crystal	space group	system	lab value	functional	result
CaFe₂O₄ (monocalcium ferrite)	Cmcm	+2% uniaxial strain parallel to [001]	-	PBEsol	longest distance from O to its first shell of neighbours 2.080 Å; mean transverse strain -0.479 %
rutile zinc difluoride	P4₂/mnm	-	band gap = 7.0 eV	PBE	calculated smallest direct gap 3.475 eV